According to LC-ωPBE, Cs2PdH3Cl in Amm2 has an elastic Debye temperature of 151.5 K.

According to DFT-r2SCAN, AgCuIn2S4 in I-42m has an elastic Debye temperature of 246.4 K.

According to DFT-PBEsol, Cd2HgZnTe4 in Amm2 has an elastic Debye temperature of 164.7 K.

According to DFT-PBEsol, Mo3Ag2Cu3 in #38 has an elastic Debye temperature of 244.0 K.

According to DFT-HSE06, BaSrPdO2Se in #139 has an elastic Debye temperature of 299.0 K.

According to DFT-PBEsol, RbScSe2 in #164 has an elastic Debye temperature of 261.3 K.

At the MACE-MPA-0 (machine-learned potential) level, WPt in #51 shows an elastic Debye temperature of 345.8 K.

At the DFT-PBEsol level, LiCdPO4 in #82 shows an elastic Debye temperature of 327.6 K.

At the DFT-PBEsol level, In3GaN2As2 in #8 shows an elastic Debye temperature of 299.4 K.

According to DFT-PBEsol, Rb4BeAs2 in #166 has an elastic Debye temperature of 148.0 K.

At the DFT-PBEsol level, Sn2Pt2S2Te5Se in #8 shows an elastic Debye temperature of 188.5 K.

According to DFT-HSE06, TaV2Ga in #123 has an elastic Debye temperature of 386.8 K.